Crystal, Space group, Functional, Remark, B0 [GPa]
CoAuSn4, P4/mmm, PBEsol, -, 89
Cd4Hg2SSe4Te, #8, PET-OMat-S (machine-learned potential), -, 42
PbS3SeZr, #36, rVV10, -, 25
AlNbO4 (aluminum niobate), #65, PBEsol, -, 221
Mg3RuTi2, #123, PBEsol, -, 73
AuZnZr, #107, r2SCAN, -, 128
AgAsNa2Se4, #82, MACE-MPA-0 (machine-learned potential), -, 22
CoFe3Pd2, #123, PBEsol, -, 199
ordered Ga0.25Al0.75Sb0.5As0.5, #25, PBEsol, -, 61
FeRh2Zr3, #123, SevenNet-0 (machine-learned potential), doubtful: it relaxed to a cell whose proportions differ from the given one's by over 8%, 160
AgMgO3SV, #1, MACE-MPA-0 (machine-learned potential), -, 29
Ag2Cu2MgSc, #44, HSE06, -, 88
HfZrTi2P2, I4mm, r2SCAN, -, 162
FNa2O3Sb, #107, PBEsol, -, 89
ordered In0.2Ga0.4Al0.4As, #119, PET-OMat-S (machine-learned potential), -, 59
Pt3Cd, P-6m2, PBEsol, -, 225